Calculated properties

HSE06 on r2SCAN+rVV10 geometries predicts that an isolated slab with 6 metal-atom layers built from bulk ferroelectric Pca21 Hf₀.₅Zr₀.₅O₂ in the (001) orientation (polar axis c, Hf and Zr in alternate planes, with 1 NH3 taken up on each face per 26 Å² cell, faces named by its polarization as cut) (remark: not checked against measurements; the film left that phase as it relaxed, and what it became depends on the search) has a surface excess energy per unit area relative to the parent crystal and gaseous NH₃ at 0 K, averaged over both sides of 0.814 J/m^2 and an energy above the monoclinic bulk (space group P21/c), with NH₃ referenced to the free molecule at 0 K of 291.2 meV per cation.

HSE06 on r2SCAN+rVV10 geometries predicts that an isolated slab with 6 metal-atom layers built from bulk ferroelectric Pca21 ZrO₂ in the (001) orientation (polar axis c, bare, faces named by its polarization as cut) (remark: not checked against measurements; the film left that phase as it relaxed, and what it became depends on the search) has a surface excess energy per unit area relative to the parent crystal, averaged over both sides of 1.455 J/m^2, an energy above the bulk monoclinic (P21/c) polymorph of 466.7 meV per cation and a vacuum level (VL) offset of the +P face with respect to the −P face of 0.00 eV.

LDA on r2SCAN+rVV10 geometries predicts that a free-standing (100) film of 8 cation layers cut from tetragonal (P42/nmc) HfO2 (indexed on a 3.6 × 3.6 × 5.2 Å cell, bare) (remark: not checked against measurements; the film left that phase as it relaxed, and what it became depends on the search) has a surface excess energy per unit area relative to the parent crystal, averaged over both sides of 1.492 J/m^2, an energy above the bulk monoclinic (P21/c) polymorph of 542.7 meV per cation and an absolute vacuum-level difference between the two surfaces of 0.00 eV.